Calculated properties

triclinic In3AlP2As2 (P1); PET-OMAD-S+D3(BJ) (machine-learned potential); V/N 24.6 A^3/atom
rhombohedral Al3Ni (R-3m); PBE; V/N 14.6 A^3/atom